At the r²SCAN level, BeHg<sub>2</sub>Zn<sub>2</sub>Se<sub>5</sub> (I-4m2) ([100] axis strained uniaxially by -2.4%) shows a lowest optical phonon at the zone centre (negative if imaginary) of 20.48 cm⁻¹. At the LDA level, Cu2SnTe3 (Imm2) (at 6 GPa) shows a lowest optical phonon at the zone centre (negative if imaginary) of 31.63 cm⁻¹. At the r2SCAN+D3(BJ)-ATM level, Zn<sub>2</sub>SiO<sub>4</sub> (zinc silicate) (I-42d) (pressure: 6 GPa) shows a lowest optical phonon at the zone centre (negative if imaginary) of 88.64 cm⁻¹, a mean electronic relative permittivity of 3.212, a long-wavelength refractive index (mean over directions) of 1.792 and a birefringence (extraordinary less ordinary index) of -0.020. In the lab, Zn2SiO4 (willemite, R-3) at ambient pressure shows a refractive index of 1.691 (at 589 nm). In the lab, Zn2SiO4 (β) at ambient pressure shows a size of the birefringence of 0.009 (at 589 nm). According to PBEsol, Hf<sub>3</sub>Nb<sub>5</sub>Ru<sub>4</sub> (I4/mmm) ([001] axis strained uniaxially by +2%) has a lowest optical phonon at the zone centre (negative if imaginary) of 78.69 cm⁻¹. At the PBEsol level, In<sub>2</sub>Al<sub>2</sub>PSb<sub>3</sub> (R3m) (-3% isotropic strain within the (0001) plane) shows a lowest optical phonon at the zone centre (negative if imaginary) of 25.29 cm⁻¹. According to r²SCAN, Ca<sub>3</sub>AlN<sub>3</sub> (P4/mmm) ([001] axis strained uniaxially by +2%) has a lowest optical phonon at the zone centre (negative if imaginary) of 118.8 cm⁻¹. At the HSE06 level, PtAg<sub>2</sub>CuAl<sub>4</sub> (P3m1) shows a lowest optical phonon at the zone centre (negative if imaginary) of 27.26 cm⁻¹. At the HISS level, TaNiCu2 (P4/mmm) shows a lowest optical phonon at the zone centre (negative if imaginary) of 128.8 cm⁻¹. According to rVV10, W<sub>2</sub>TiMoTe<sub>8</sub> (P-6m2) (under uniaxial strain of +1.5% in the [11-20] direction, other dimensions fixed) has a lowest optical phonon at the zone centre (negative if imaginary) of 12.85 cm⁻¹. At the MACE-MPA-0 (machine-learned potential) level, LaAuSO<sub>2</sub> (P2<sub>1</sub>) (-1.2% isotropic strain within the (001) plane) (remark: doubtful: this method may have relaxed the cell to another structure than the given one) shows a lowest optical phonon at the zone centre (negative if imaginary) of 56.44 cm⁻¹. According to BLYP, YAlF<sub>6</sub> (Fm-3m) (-3% isotropic strain within the (001) plane) has a lowest optical phonon at the zone centre (negative if imaginary) of -101.1 cm⁻¹, a mean electronic relative permittivity of 1.945, a long-wavelength refractive index (mean over directions) of 1.395 and a birefringence (extraordinary less ordinary index) of 0.005. According to optPBE-vdW, HgTe (mercuric telluride) (P4<sub>2</sub>/mnm) (+1% isotropic strain within the (001) plane) has a lowest optical phonon at the zone centre (negative if imaginary) of -26.46 cm⁻¹.